When the aqueous oxidation of the Si-Si bond of Si(OH)3-Si(SiH3)(GeH3)2 (a cluster model of SiGe) by H2O2 (3 further explicit waters, etchant at 1 mol/L, multistep oxidation) is calculated with ωB97M-V/SMD//B3LYP-D4 (remark: this method missed its lab check), the Gibbs energy barrier at 25 °C (largest rise from the reactants or any minimum reached first) is 95.4 kJ/mol, the log10 of the Eyring rate per bond in s⁻¹ (25 °C, 1 mol/L of etchant) is -3.9 and the log10 of the second-order Eyring rate constant per bond in L mol⁻¹ s⁻¹ (25 °C, dilute limit) is -3.9. We ran LC-ωPBE-D3(BJ)/SMD//B3LYP-D4 on the reaction in water of the HF₂⁻ anion with the silicon nitride model compound SiF₃-NHSiH₃ to break the Si–N bond (with 6 extra explicit water molecules and 1 M etchant, via an associative route) (remark: this method missed its lab check; rough, as its top isn't a saddle; ωB97M-V's Si-N barriers are far below those from measured etch rates) and found that its Gibbs energy barrier at 25 °C (largest rise from the reactants or any minimum reached first) is 32.9 kJ/mol and its log10 of the Eyring rate per bond in s⁻¹ (25 °C, 1 mol/L of etchant) is 7.0. We ran LC-ωPBE-D3(BJ)/SMD//B3LYP-D4 on the aqueous cleavage of the Si-Ge bond of SiH2-Ge on an edge of a ten-atom cage cut from silicon and capped with H, as on a (100) face, with Si elsewhere (a cluster model of SiGe) by HF (3 additional explicit water molecules, 1 M etchant, associative pathway, not the lowest path found) (remark: this method missed its lab check; ωB97M-V's barriers for Ge and SiGe are far above those from measured etch rates) and found that its Gibbs energy barrier at 25 °C (largest rise from the reactants or any minimum reached first) is 116.9 kJ/mol. We ran r2SCAN-D4/SMD//B3LYP-D4 on the aqueous oxidation of the Si-Ge bond of Si(OH)2-Ge on an edge of a ten-atom cage cut from silicon and capped with H, as on a (100) face, with Si elsewhere (a cluster model of SiGe) by HO2⁻ (3 extra explicit H2O, [etchant] = 1 M, multistep oxidation pathway) (remark: this method missed its lab check; ωB97M-V's barriers for Ge and SiGe are far above those from measured etch rates) and found that its Gibbs energy barrier at 25 °C (largest rise from the reactants or any minimum reached first) is 42.5 kJ/mol and its log10 of the Eyring rate per bond in s⁻¹ (25 °C, 1 mol/L of etchant) is 5.3. When Si-N bond scission by aqueous H₃PO₄ in Si(NH₂)₂(OH)-NHSiH₃ (a model cluster for Si3N4) (with 2 extra explicit water molecules and 1 M etchant, via an associative route) is calculated with ωB97M-V/C-PCM//B3LYP-D4 (remark: this method missed its lab check; probably overstates the barrier, as another protonated group would leave first; another path, with a much lower barrier, may be taken instead; ωB97M-V's Si-N barriers are far below those from measured etch rates), the Gibbs energy barrier at 25 °C (largest rise from the reactants or any minimum reached first) is 40.0 kJ/mol and the log10 of the Eyring rate per bond in s⁻¹ (25 °C, 1 mol/L of etchant) is 5.8. When the Si-C bond of Si(OH)₃-C₆H₅ cleaved by water in aqueous solution (a cluster model of an as-made or plasma-treated low-k film) (extra explicit H2O: 3, medium: pure water, mechanism: direct with no adduct, not the lowest path found) is calculated with PBE0-D3(BJ)/SMD//B3LYP-D4 (remark: this method missed its lab check), the Gibbs energy barrier at 25 °C (largest rise from the reactants or any minimum reached first) is 152.1 kJ/mol. When wet-etch acid hydrolysis of the Si-O bond of Si(CH₂CH₂CF₃)(OH)₂-OSiH₃ by H₃O⁺ in water (cluster model of a low-κ film or silane monolayer) (with 3 extra explicit water molecules and 1 M etchant, via an associative route) is calculated with ωB97M-V/C-PCM//B3LYP-D4 (remark: this method missed its lab check; probably too high, as the hydronium must stay beside the bond), the Gibbs energy barrier at 25 °C (largest rise from the reactants or any minimum reached first) is 102.5 kJ/mol and the log10 of the Eyring rate per bond in s⁻¹ (25 °C, 1 mol/L of etchant) is -5.2. We ran LC-ωPBE-D3(BJ)/SMD//B3LYP-D4 on aqueous Ti-O scission with H₂O₂ as the etching species (no O-O cleavage, Ti(OH)₃-OTi(OH)₃ cluster for TiO₂) (3 additional explicit waters, etchant concentration 1 mol L⁻¹, via initial coordination of the entering ligand to the metal, not the lowest route located) (remark: this method missed its lab check; the metal has fewer neighbors than in many solids, so may react far more easily than its film; the metal may hold too few waters; ωB97M-V's barriers on metals are below measured ones; forms with a further bridge, which can be much lower, were left out) and found that its Gibbs energy barrier at 25 °C (largest rise from the reactants or any minimum reached first) is 44.0 kJ/mol. When the SiH₂(SiH₃)-H cluster (silicon model) with its Si-H bond oxidized by H₂O₂ and NH₃ in aqueous solution (3 additional explicit waters, 1 M preassociated etchant, alternative (not the lowest) path, one-step oxidation) is calculated with PBE0-D3(BJ)/SMD//B3LYP-D4 (remark: this method missed its lab check), the Gibbs energy barrier at 25 °C (largest rise from the reactants or any minimum reached first) is 98.0 kJ/mol. When neutral Si–O bond hydrolysis in Si(OSiH₃)F₂–OSiH₃ (SiO₂ cluster model) in water (etchant at 1 mol/L, no additional explicit waters, associative path other than the lowest found) is calculated with r2SCAN-D4/SMD//B3LYP-D4 (remark: this method missed its lab check), the Gibbs energy barrier at 25 °C (largest rise from the reactants or any minimum reached first) is 117.6 kJ/mol. We ran r2SCAN-D4/SMD//B3LYP-D4 on the Sn-O bond-breaking step in the wet etch of SnF₃-OSi(OH)₃ (cluster model of Sn silicate) by aqueous HF with H₃O⁺ (reactants plus 3 explicit H2O, preformed etchant complex conc. 1 M, incoming group attaches to the metal first) (remark: this method missed its lab check; the metal has fewer neighbors than in many solids, so may react far more easily than its film; the metal may hold too few waters; ωB97M-V's barriers on metals are below measured ones; forms with a further bridge, which can be much lower, were left out) and found that its Gibbs energy barrier at 25 °C (largest rise from the reactants or any minimum reached first) is 31.3 kJ/mol and its log10 of the Eyring rate per bond in s⁻¹ (25 °C, 1 mol/L of preassociated etchant) is 7.3. We ran r2SCAN-D4/SMD//B3LYP-D4 on the aqueous cleavage of the Si-Si bond of SiF3-SiH3 (a cluster model of silicon) by HF with H3O⁺ (3 further explicit waters, etchant at 1 mol/L, its parts already together, associative path) (remark: this method missed its lab check) and found that its Gibbs energy barrier at 25 °C (largest rise from the reactants or any minimum reached first) is 130.1 kJ/mol and its log10 of the Eyring rate per bond in s⁻¹ (25 °C, 1 mol/L of preassociated etchant) is -10.0. When the wet-etch step in which HF in water breaks the Si–Si bond of the SiF₃-SiF₃ model of silicon (with 3 extra explicit water molecules and 1 M etchant, via an associative route) is calculated with ωB97M-V/SMD//B3LYP-D4 (remark: this method missed its lab check; rough, as its top isn't a saddle), the Gibbs energy barrier at 25 °C (largest rise from the reactants or any minimum reached first) is 59.6 kJ/mol, the log10 of the Eyring rate per bond in s⁻¹ (25 °C, 1 mol/L of etchant) is 2.4 and the log10 of the second-order Eyring rate constant per bond in L mol⁻¹ s⁻¹ (25 °C, dilute limit) is 8.6. We ran ωB97M-V/SMD//B3LYP-D4 on the oxidative attack of HO₂⁻ on the Si–Si bond of the SiH(SiH₃)₂–SiH₃ cluster model of Si in water (non-concerted oxidation, 1 mol dm⁻³ etchant, no further explicit water molecules) (remark: this method missed its lab check; with so few waters the barrier may be far off) and found that its Gibbs energy barrier at 25 °C (largest rise from the reactants or any minimum reached first) is 27.7 kJ/mol and its log10 of the Eyring rate per bond in s⁻¹ (25 °C, 1 mol/L of etchant) is 7.9. When aqueous cleavage of the Hf-O bond in Hf(OH)₃-OZr(OH)₃ (cluster model of doped or mixed HfO₂) by H₂O₂ with its O-O bond intact (3 additional explicit waters, etchant concentration 1 mol L⁻¹, via initial coordination of the entering ligand to the metal, not the lowest route located) is calculated with ωB97M-V/SMD//B3LYP-D4 (remark: this method missed its lab check; the metal has fewer neighbors than in many solids, so may react far more easily than its film; the metal may hold too few waters; ωB97M-V's barriers on metals are below measured ones; forms with a further bridge, which can be much lower, were left out), the Gibbs energy barrier at 25 °C (largest rise from the reactants or any minimum reached first) is 61.9 kJ/mol. When Ge–O bond cleavage in Ge(OGeH₃)(OH)₂-OGeH₃ (a cluster model of GeO₂) by HF together with H₃O⁺ in aqueous solution (microsolvated by 3 additional H2O, c(preassociated etchant) = 1 mol/L, competing associative path, not the lowest path found) is calculated with PBE0-D3(BJ)/SMD//B3LYP-D4 (remark: this method missed its lab check), the Gibbs energy barrier at 25 °C (largest rise from the reactants or any minimum reached first) is 34.3 kJ/mol.